DFT results

Compound	Symmetry	System	expt.	Method	Remark	Electron affinity χ [eV]
CdHgTe2	R3m	(11-20) surface, 9.2 Å film	-	hybrid DFT (HSE06)	-	3.9
ordered ZnS0.5Se0.5	R3m	(11-20) facet, 3.9 Å thick layer	-	DFT (PBEsol)	-	3.3
GaPO4	I-4	(100) surface, 9.9 Å film	-	DFT (PBE)	-	5.2
antifluorite Na2Te	-	(111) facet, 8.2 Å thick layer	-	DFT (r2SCAN)	-	1.4
Bi2 Ge1 Te4	R-3m	freestanding sheet, 2L	-	DFT (r2SCAN)	-	4.2
Br3 Cl3 Ge1 Hg1	-	freestanding sheet	-	HSE06@PBE	doubtful	4.8
beta-Si3N4	P63/m	(0001) surface, 7.3 Å film	Si3N4 (amorphous): electron affinity 2.1 eV	hybrid DFT (HSE06)	-	3.5
Hg2 Mg1 Te3	I-4m2	(100) facet, 4.6 Å thick layer	-	HSE06@PBE	-	3.5
In1 Se1	-	freestanding sheet	-	rev-vdW-DF2	-	4.7
ordered Ga0.5Al0.5Te	P3m1	freestanding sheet, 1L	-	PBE+D3	doubtful	3.4
Pb1 S1	P63mc	(10-10) facet, 14.2 Å thick layer	Pb1 S1 (Fm-3m): electron affinity 4.6 eV (300 K)	hybrid DFT (HSE06)	-	4.0
ordered Ge0.25Si0.75	R3m	(11-20) facet, H-capped slab of thickness 7.8 Å	-	AM05	-	3.4
C2 Nb1 Si1	R3m	(11-20) facet, 6.4 Å thick layer	-	DFT (PBEsol)	-	4.1
CaF2	Pnma	(001) surface, 13.9 Å film	-	DFT-LDA	-	1.4
Al1 As2 In2 Sb1	Imm2	(010) facet, 4.3 Å thick layer	-	DFT-LDA	-	4.0
In1 Sb1	-	(110) facet, 14.1 Å thick layer	electron affinity 4.59 eV (single crystal, (110) face, photoelectric threshold minus gap)	r2SCAN+rVV10	-	4.1